DFT results

According to PBEsol, the band of the symmetric C-H stretch of CH3 bonded to C (3 modes per cell) at the reacting site before the step O-H* + O-Hf(NEtMe)3* → (O)2Hf(NEtMe)2* + HNEtMe (earlier: Hf(NEtMe)4 binds at O-H and loses NEtMe as HNEtMe) on amorphous SiO₂ with a surface OH density of 4.1 nm⁻² (1.5 nm² cell) (remark: such values missed their lab check in r2SCAN+rVV10; one small patch, and a learned potential made the glass) has an ω_harm (intensity-weighted mean) of 2935 cm-1.
At the r²SCAN level, ideal flat Al-terminated Al₅Mo(0001) surface of the R3̄c phase, free of adsorbates (primitive surface cell) (remark: not checked against measurements) shows an interband reflection probability of electrons of 0.03.